Relaxed structures from a DFT study of Ni on Ga's site at the perfect screw dislocation in GaP (F-43m)

They can include metastable forms and reference structures, such as a clean host or a free molecule. Learned potentials proposed many of the starting structures, and made any amorphous part.

The defect in the dipole's cell (Ga287NiP288, charge +1, net moment 2 μB), relaxed in r2SCAN:
576
Lattice="20.4179 -18.8984 1.9269 19.8643 18.8984 -1.9277 0 0 15.4207" pbc="T T T"
Ga 28.946 9.839 -0.948
P 13.309 8.986 -0.711
P 26.708 9.094 -0.734
Ga 13.304 6.625 -0.641
Ga 15.532 9.789 -0.571
Ga 22.231 9.867 -0.55
Ga 24.451 13.034 -0.579
P 17.795 5.891 -0.48
P 24.481 5.952 -0.548
Ga 20.015 6.7 -0.468
P 20.007 9.06 -0.509
P 15.53 12.151 -0.538
P 22.224 12.229 -0.491
Ga 17.751 12.959 -0.455
Ga 17.823 3.534 -0.338
P 17.728 15.319 -0.314
Ga 19.942 16.138 -0.288
P 13.642 -0.485 0.049
Ga 15.792 0.368 -0.036
Ga 39.15 0.389 0.022
P 19.869 18.493 -0.033
Ga 5.565 0.459 0.096
P 24.727 -3.494 0.39
Ga 13.577 -2.841 0.37
P 5.475 2.806 0.37
Ga 34.595 3.478 0.388
Ga 26.955 -2.669 0.484
P 32.362 2.646 0.523
Ga 7.7 3.554 0.611
Ga 11.351 -6.051 0.738
P 11.395 -3.734 0.661
P 7.701 5.926 0.715
P 29.218 -6.671 0.824
Ga 30.081 6.678 0.843
P 30.081 9.04 0.931
Ga 9.932 6.669 1.033
P 9.937 9.038 0.956
P 9.09 -6.7 1.066
Ga 27.805 3.594 1.148
P 27.839 5.949 1.14
Ga 31.433 -5.892 1.151
P 31.402 -3.481 1.234
Ga 12.176 9.786 1.167
Ga 25.588 9.884 1.23
P 12.238 2.679 1.298
P 14.438 5.858 1.329
P 25.591 12.249 1.303
Ga 6.768 -2.663 1.448
Ga 16.662 6.659 1.425
Ga 23.359 6.732 1.389
P 16.655 9.021 1.373
P 23.358 9.091 1.362
Ga 18.879 9.827 1.419
Ga 14.402 12.936 1.373
P 4.555 -3.501 1.515
Ga 33.654 -2.797 1.524
P 10.305 -0.553 1.505
P 25.606 2.813 1.514
Ga 14.452 3.495 1.473
P 21.139 5.922 1.468
P 18.869 12.187 1.467
Ga 21.09 12.996 1.46
P 18.947 2.744 1.625
Ga 21.158 3.563 1.604
P 21.058 15.354 1.612
P 33.485 -0.444 1.822
Ga 12.442 0.354 1.849
Ga 25.634 0.465 1.81
P 23.453 -0.375 1.926
Ga 2.198 0.422 1.923
Ga 19.029 0.391 1.904
Ga 35.753 0.364 1.924
P 16.826 -0.433 1.954
P 6.687 -0.325 2.003
P 19.224 -16.154 2.195
Ga 21.441 -15.336 2.213
P 21.346 -3.542 2.212
Ga 16.887 -2.789 2.194
P 21.416 -12.976 2.349
P 14.674 -3.604 2.316
Ga 23.561 -2.725 2.253
P 35.724 2.711 2.276
Ga 4.362 3.585 2.309
Ga 16.941 -12.245 2.386
Ga 23.639 -12.173 2.425
P 16.933 -9.882 2.441
Ga 19.159 -9.074 2.397
P 19.15 -6.712 2.352
Ga 14.683 -5.963 2.442
Ga 21.373 -5.903 2.361
P 14.71 -13.054 2.475
P 23.636 -9.808 2.456
P 25.864 -6.639 2.523
Ga 10.197 -2.801 2.498
Ga 12.458 -9.11 2.644
Ga 25.861 -9.005 2.588
P 28.113 -3.482 2.56
P 8.825 2.885 2.624
Ga 31.261 3.482 2.586
P 12.46 -6.755 2.663
Ga 28.103 -5.871 2.703
P 31.218 5.851 2.702
Ga 8.745 0.563 2.896
Ga 28.95 9.85 2.907
P 11.078 5.87 3.026
P 32.595 -6.749 3.073
Ga 7.964 -5.863 3.054
P 28.976 2.864 3.061
Ga 11.078 3.497 3.124
Ga 26.71 6.72 3.11
P 13.297 9.019 3.143
P 26.715 9.084 3.122
P 7.987 -3.487 3.217
Ga 13.306 6.65 3.214
Ga 30.318 -2.838 3.254
P 24.482 5.951 3.311
P 20.003 9.053 3.345
Ga 15.527 9.8 3.283
Ga 22.227 9.861 3.304
P 15.52 12.164 3.314
Ga 24.448 13.026 3.27
P 34.807 -3.599 3.425
Ga 24.485 3.597 3.443
P 17.787 5.88 3.375
Ga 20.008 6.692 3.387
P 22.222 12.221 3.361
Ga 17.744 12.967 3.4
Ga 3.408 -2.724 3.5
P 15.588 2.703 3.459
Ga 17.809 3.519 3.518
P 17.715 15.328 3.541
Ga 37.024 -2.788 3.551
P 22.28 2.779 3.553
Ga 19.931 16.145 3.571
Ga 28.695 0.701 3.717
P 3.266 -0.378 3.831
P 36.955 -0.43 3.788
Ga 15.631 0.357 3.823
Ga 22.343 0.427 3.821
Ga 39.166 0.39 3.84
P 19.845 18.499 3.832
P 13.385 -0.459 3.922
P 20.154 -0.405 3.85
P 26.693 -0.375 3.853
Ga 5.447 0.426 3.916
Ga 32.595 0.384 3.913
P 22.564 -16.123 4.118
P 18.01 -3.58 4.134
Ga 20.221 -2.761 4.11
Ga 18.09 -15.378 4.15
Ga 13.525 -2.809 4.223
P 5.487 2.797 4.226
P 18.065 -13.017 4.294
Ga 20.291 -12.207 4.284
P 20.281 -9.845 4.327
P 22.496 -6.677 4.315
Ga 18.031 -5.94 4.273
P 24.687 -3.51 4.253
Ga 34.609 3.505 4.268
P 24.759 -12.954 4.358
Ga 13.592 -12.271 4.448
Ga 15.814 -9.109 4.385
Ga 22.507 -9.041 4.368
P 15.81 -6.75 4.354
Ga 24.721 -5.877 4.409
Ga 26.912 -2.734 4.376
P 30.48 -0.585 4.391
P 32.385 2.694 4.44
Ga 26.984 -12.171 4.532
P 13.589 -9.915 4.522
P 26.983 -9.811 4.539
P 11.279 -3.511 4.496
Ga 7.69 3.67 4.507
Ga 11.3 -5.905 4.586
P 7.684 6.001 4.584
P 29.229 -6.706 4.685
Ga 30.083 6.666 4.698
Ga 29.22 -9.069 4.761
P 9.941 9.044 4.816
P 30.08 9.032 4.778
P 9.081 -6.68 4.926
Ga 9.937 6.679 4.888
Ga 31.49 -6.061 5.003
P 27.844 5.929 5.009
P 31.535 -3.735 5.09
Ga 27.809 3.577 5.135
Ga 12.178 9.784 5.056
Ga 25.579 9.882 5.077
P 12.226 2.631 5.183
P 14.431 5.841 5.18
Ga 23.353 6.728 5.247
P 16.652 9.017 5.223
P 23.353 9.087 5.216
P 25.576 12.241 5.158
Ga 14.406 12.927 5.245
Ga 6.786 -2.7 5.276
Ga 14.445 3.471 5.337
P 21.134 5.921 5.323
Ga 16.656 6.652 5.279
Ga 18.878 9.826 5.272
P 18.871 12.189 5.316
Ga 21.095 13 5.311
P 4.561 -3.514 5.363
Ga 33.724 -2.84 5.378
P 25.595 2.801 5.383
Ga 8.716 0.521 5.515
P 18.944 2.743 5.477
Ga 21.154 3.563 5.462
P 21.067 15.361 5.46
P 33.784 -0.482 5.704
P 16.822 -0.44 5.749
Ga 19.016 0.388 5.728
P 6.578 -0.374 5.791
P 23.427 -0.379 5.797
Ga 2.191 0.422 5.807
Ga 35.94 0.369 5.784
Ga 25.604 0.462 5.756
Ga 12.355 0.318 5.917
P 19.223 -16.156 6.043
Ga 16.878 -2.794 6.034
Ga 21.44 -15.342 6.063
P 14.667 -3.613 6.139
P 21.336 -3.545 6.077
Ga 23.547 -2.729 6.128
P 35.76 2.709 6.131
Ga 4.359 3.584 6.149
P 21.416 -12.983 6.201
Ga 16.945 -12.236 6.246
P 19.147 -6.712 6.213
Ga 21.369 -5.905 6.221
P 14.717 -13.037 6.345
Ga 23.639 -12.178 6.28
P 16.934 -9.877 6.302
P 23.63 -9.818 6.311
Ga 19.159 -9.072 6.256
Ga 14.68 -5.971 6.282
Ga 25.858 -9.034 6.44
P 25.85 -6.67 6.373
P 28.092 -3.54 6.399
P 8.821 2.76 6.415
Ga 12.454 -9.115 6.465
P 12.452 -6.756 6.458
Ga 31.182 3.506 6.493
Ga 28.083 -5.907 6.551
Ga 10.197 -2.895 6.565
P 31.208 5.871 6.572
P 30.461 -0.617 6.652
Ga 28.945 9.836 6.76
Ga 7.944 -5.876 6.92
Ga 30.347 -2.946 6.925
P 10.292 -0.571 6.909
P 11.065 5.863 6.878
P 32.597 -6.754 6.992
P 28.963 2.742 7.005
Ga 11.039 3.496 6.954
Ga 26.695 6.744 6.959
P 13.308 8.984 7
P 26.705 9.095 6.967
P 7.948 -3.514 7.102
Ga 13.304 6.623 7.069
Ga 15.533 9.786 7.14
Ga 24.449 13.035 7.127
P 17.794 5.89 7.23
P 24.477 5.948 7.165
Ga 20.014 6.7 7.244
P 20.005 9.06 7.2
Ga 22.229 9.868 7.159
P 15.531 12.148 7.173
P 22.222 12.229 7.218
P 34.812 -3.611 7.316
Ga 3.42 -2.715 7.349
P 15.614 2.71 7.321
Ga 24.482 3.593 7.319
Ga 17.752 12.958 7.256
Ga 37.025 -2.793 7.423
P 22.271 2.777 7.411
Ga 17.822 3.532 7.375
P 17.73 15.318 7.398
Ga 19.943 16.139 7.423
Ga 32.528 0.323 7.564
P 3.344 -0.366 7.691
P 20.105 -0.403 7.708
P 26.71 -0.381 7.699
P 36.969 -0.439 7.705
Ga 15.795 0.367 7.676
Ga 22.3 0.424 7.683
Ga 39.164 0.389 7.728
P 19.869 18.493 7.681
P 13.644 -0.485 7.759
Ga 5.563 0.458 7.806
P 22.558 -16.121 7.976
Ga 18.108 -15.366 8.008
P 17.989 -3.575 7.989
Ga 20.2 -2.759 7.966
Ga 28.848 0.517 7.97
P 18.075 -13.011 8.149
Ga 20.297 -12.204 8.138
Ga 18.019 -5.936 8.13
P 24.695 -3.522 8.106
Ga 13.578 -2.841 8.08
P 5.474 2.805 8.08
Ga 34.595 3.478 8.108
P 24.76 -12.954 8.216
P 20.284 -9.845 8.182
Ga 15.805 -9.101 8.242
Ga 22.508 -9.042 8.224
P 15.796 -6.74 8.212
P 22.497 -6.681 8.17
Ga 26.914 -2.711 8.209
Ga 13.581 -12.249 8.31
Ga 24.722 -5.883 8.262
P 32.371 2.635 8.261
Ga 7.7 3.552 8.321
Ga 26.98 -12.153 8.417
P 13.572 -9.883 8.379
P 26.984 -9.797 8.409
Ga 11.35 -6.052 8.448
P 11.396 -3.734 8.37
P 7.7 5.923 8.427
P 29.224 -6.69 8.541
Ga 29.226 -9.06 8.622
Ga 30.079 6.691 8.562
P 30.083 9.052 8.641
Ga 9.932 6.665 8.746
P 9.938 9.032 8.671
P 9.089 -6.702 8.774
Ga 31.448 -5.935 8.875
Ga 27.824 3.667 8.922
P 27.827 5.998 8.854
Ga 12.179 9.774 8.885
Ga 25.585 9.891 8.934
P 31.439 -3.546 8.97
P 12.238 2.679 9.009
P 14.437 5.858 9.04
P 25.59 12.254 9.009
Ga 16.662 6.658 9.136
Ga 23.357 6.734 9.102
P 16.655 9.02 9.085
P 23.357 9.094 9.07
Ga 18.879 9.827 9.13
Ga 14.406 12.928 9.089
P 4.554 -3.499 9.224
Ga 33.679 -2.817 9.236
Ga 6.767 -2.663 9.158
P 10.304 -0.552 9.213
P 25.625 2.796 9.229
Ga 14.452 3.495 9.185
P 21.138 5.923 9.18
P 18.868 12.187 9.178
Ga 21.09 12.997 9.171
P 18.947 2.744 9.34
Ga 21.157 3.564 9.324
P 21.057 15.354 9.324
P 33.557 -0.464 9.537
P 23.407 -0.379 9.642
Ga 2.198 0.421 9.635
Ga 12.443 0.354 9.559
Ga 19.026 0.392 9.63
Ga 25.584 0.429 9.574
Ga 35.795 0.363 9.633
P 16.823 -0.432 9.671
P 6.686 -0.325 9.713
P 19.229 -16.154 9.904
Ga 21.444 -15.336 9.923
P 21.332 -3.547 9.924
Ga 16.886 -2.789 9.908
P 14.674 -3.603 10.028
Ga 23.542 -2.727 9.969
P 35.736 2.71 9.987
Ga 4.362 3.585 10.02
P 21.417 -12.976 10.059
Ga 16.941 -12.245 10.098
Ga 23.639 -12.174 10.135
Ga 19.157 -9.076 10.108
P 19.145 -6.715 10.063
Ga 21.366 -5.906 10.072
P 14.712 -13.054 10.189
P 16.932 -9.883 10.152
P 23.635 -9.81 10.167
P 25.863 -6.644 10.231
Ga 14.684 -5.961 10.153
Ga 10.198 -2.8 10.207
Ga 25.86 -9.007 10.299
P 28.126 -3.49 10.251
P 8.825 2.884 10.335
Ga 31.222 3.508 10.312
Ga 12.459 -9.104 10.355
P 12.461 -6.75 10.373
Ga 28.101 -5.869 10.407
P 31.226 5.875 10.416
Ga 8.744 0.563 10.607
Ga 28.882 0.572 10.559
Ga 28.95 9.862 10.617
P 11.078 5.869 10.739
P 32.602 -6.767 10.8
Ga 7.964 -5.86 10.762
P 28.97 2.894 10.797
Ga 11.077 3.496 10.835
Ga 26.7 6.759 10.822
P 26.71 9.113 10.832
P 7.988 -3.485 10.925
Ga 30.344 -2.821 10.939
Ga 13.307 6.648 10.929
P 13.298 9.015 10.862
P 24.483 5.954 11.019
Ga 15.528 9.798 10.997
Ga 22.228 9.862 11.015
P 15.52 12.162 11.031
Ga 24.449 13.025 10.981
P 34.815 -3.609 11.146
Ga 24.5 3.594 11.146
P 17.787 5.88 11.086
Ga 20.009 6.694 11.099
P 20.004 9.054 11.056
P 22.222 12.222 11.072
Ga 17.744 12.966 11.113
Ga 3.408 -2.725 11.211
P 15.588 2.704 11.171
Ga 17.808 3.52 11.231
Ga 37.027 -2.792 11.266
P 22.29 2.781 11.266
P 17.714 15.327 11.258
Ga 19.93 16.144 11.285
P 3.264 -0.379 11.544
P 36.959 -0.434 11.513
P 26.841 -0.317 11.478
Ga 15.63 0.359 11.538
P 13.384 -0.457 11.634
P 20.165 -0.4 11.576
Ga 5.446 0.426 11.628
Ga 22.359 0.428 11.558
Ga 32.608 0.362 11.588
Ga 39.168 0.389 11.559
P 19.843 18.499 11.55
P 22.565 -16.122 11.829
P 18.013 -3.577 11.847
Ga 20.224 -2.756 11.826
Ga 18.096 -15.375 11.86
Ga 13.527 -2.806 11.935
P 30.478 -0.567 11.867
P 5.487 2.797 11.937
P 18.069 -13.014 12.005
Ga 20.294 -12.204 11.994
P 20.284 -9.842 12.037
P 22.501 -6.671 12.023
Ga 18.034 -5.936 11.986
P 24.697 -3.497 11.95
Ga 26.907 -2.66 12.019
Ga 34.608 3.505 11.973
P 24.759 -12.954 12.069
Ga 15.818 -9.103 12.096
Ga 22.509 -9.035 12.078
P 15.814 -6.744 12.066
Ga 24.725 -5.863 12.113
P 32.392 2.687 12.13
Ga 13.596 -12.259 12.159
Ga 26.984 -12.169 12.243
P 13.594 -9.904 12.233
P 26.983 -9.81 12.25
P 11.28 -3.506 12.207
Ga 7.69 3.671 12.217
Ga 11.301 -5.899 12.297
P 7.684 6.003 12.295
P 29.226 -6.701 12.393
Ga 30.08 6.691 12.401
Ga 29.219 -9.065 12.471
P 9.939 9.049 12.526
P 30.084 9.052 12.488
P 9.082 -6.67 12.636
Ga 9.936 6.683 12.599
Ga 31.485 -6.055 12.719
P 27.839 5.974 12.708
P 31.528 -3.733 12.792
Ga 27.832 3.627 12.776
Ga 12.176 9.791 12.77
Ga 25.58 9.887 12.795
P 12.225 2.631 12.894
P 14.432 5.841 12.893
P 16.654 9.017 12.936
P 23.354 9.089 12.927
P 25.577 12.244 12.872
Ga 6.787 -2.699 12.987
Ga 14.445 3.471 13.048
P 21.137 5.923 13.034
Ga 16.657 6.652 12.99
Ga 23.356 6.73 12.953
Ga 18.879 9.826 12.983
P 18.873 12.188 13.028
Ga 14.401 12.932 12.958
Ga 21.096 13 13.023
P 4.562 -3.515 13.074
Ga 33.711 -2.846 13.087
P 25.63 2.817 13.08
Ga 8.716 0.521 13.224
P 18.947 2.744 13.188
Ga 21.158 3.565 13.168
P 21.069 15.36 13.171
P 33.758 -0.488 13.414
Ga 19.023 0.39 13.446
Ga 25.764 0.473 13.411
P 6.578 -0.374 13.501
P 16.826 -0.437 13.464
P 23.533 -0.352 13.501
Ga 2.19 0.421 13.521
Ga 35.919 0.365 13.503
Ga 12.352 0.319 13.629
Ga 16.881 -2.791 13.746
P 19.226 -16.156 13.755
Ga 21.442 -15.341 13.774
P 21.359 -3.53 13.786
Ga 23.575 -2.703 13.828
P 35.759 2.708 13.837
P 21.418 -12.98 13.912
P 19.157 -6.704 13.923
Ga 21.38 -5.893 13.93
P 14.67 -3.608 13.851
Ga 4.359 3.585 13.86
Ga 16.949 -12.233 13.955
Ga 23.641 -12.175 13.991
P 16.94 -9.872 14.012
P 23.632 -9.813 14.02
Ga 19.165 -9.066 13.966
Ga 14.684 -5.966 13.993
P 14.723 -13.034 14.052
Ga 25.86 -9.025 14.149
P 25.853 -6.66 14.078
P 28.079 -3.514 14.071
P 30.352 -0.536 14.127
P 8.82 2.76 14.125
Ga 12.458 -9.104 14.175
P 12.456 -6.747 14.168
Ga 28.081 -5.882 14.25
Ga 31.203 3.53 14.157
Ga 10.197 -2.893 14.277
P 31.214 5.89 14.269
Ga 7.945 -5.874 14.632
Ga 30.314 -2.866 14.574
P 10.29 -0.569 14.622
P 28.968 2.793 14.623
P 11.065 5.865 14.587
P 32.591 -6.745 14.707
Ga 11.038 3.498 14.664
Ga 26.704 6.742 14.67
P 7.948 -3.512 14.814
P 34.799 -3.605 15.031
P 15.614 2.71 15.031
Ga 24.486 3.596 14.994
Ga 37.014 -2.792 15.137
Ga 3.422 -2.716 15.06
Ni 28.836 0.651 15.132
P 22.279 2.779 15.115
Ga 32.443 0.332 15.233
P 3.347 -0.367 15.402
P 20.14 -0.397 15.414
P 36.949 -0.439 15.424
P 26.882 -0.318 15.428
Ga 22.351 0.424 15.371
P 22.558 -16.12 15.688
Ga 18.108 -15.366 15.716
P 18 -3.57 15.698
Ga 20.214 -2.752 15.673
Ga 20.299 -12.201 15.848
Ga 18.026 -5.93 15.839
P 18.076 -13.009 15.859
P 24.761 -12.951 15.927
P 20.29 -9.839 15.892
Ga 22.515 -9.032 15.934
P 15.802 -6.735 15.921
P 22.51 -6.668 15.88
Ga 13.589 -12.24 16.014
Ga 15.81 -9.096 15.952
Ga 24.738 -5.863 15.968
Ga 26.981 -12.149 16.127
P 13.576 -9.876 16.087
P 26.985 -9.79 16.118
Ga 29.226 -9.047 16.33
